[r2SCAN+rVV10] GaAlSe3 [Cc], (010) surface, ending in AlSe2 over Ga2Se2: surface formation energy = 0.58 J m-2
[r2SCAN+rVV10] trigonal GST225 (10-10), terminated by Te (out of SbTe2) over SbTe (out of SbTe2) and Ge2Te: outward relaxation of surface Te atoms relative to the slab center = 0.06 Å